Formula  Space group  System  Method  Density of states within about 0.4 eV of the Fermi level [states/eV per atom]
ZrCo6Ge6  Immm  Si incorporated on the Ge sublattice (Si_Ge) (site 3 of 3), 1-in-12 replacement  r2SCAN  0.590